Computed values

## tetragonal Ga2S3 [#109], -1% [001] uniaxial strain
HSE results
computed band gap: 3.77 eV
measured: unstrained Ga2S3 (α, monoclinic, Cc): optical gap 3.44 eV

## rhombohedral Al6As6BSb [#160]
HSE results
computed band gap: 0.00 eV